DFT results

At the r2SCAN+rVV10 level, AlMeCl2 adsorbed on bare Si(100), with buckled dimers (p(2×2)) (coverage 0.85 per nm², intact) (remark: at best metastable, as a reacted form is lower in r2SCAN+rVV10) shows a closest bonding distance of adsorbate Al to surface Si of 2.43 angstrom, a closest bonding distance of adsorbate Cl to surface Si of 2.31 angstrom, a largest change in Al–Cl bond distance upon adsorption of 0.285 angstrom, a largest change in Al–C bond distance upon adsorption of 0.010 angstrom and a largest change in C–H bond distance upon adsorption of 0.002 angstrom.